Calculated properties

We ran r²SCAN on BiSbS2O2 in Cmcm (remark: doubtful: the cell and its end members may not have kept one structure) and found that its energy of mixing from BiSO and SbSO in the I4/mmm structure is -18.27 meV/atom.